Calculated properties

Crystal  Space group  Theory  Remark  Enthalpy of formation [eV per atom]
trigonal Tl3In5S4  P3m1  SCAN+rVV10  -  -0.41
hexagonal HfZrSnC  P6_3mc  rVV10  -  -0.75
tetragonal AuBSe2  I-42d  DFT (PBEsol)  -  0.07
trigonal TaNb3V2C3  P3m1  rVV10  doubtful: it includes the strain energy of another functional's geometry  -0.44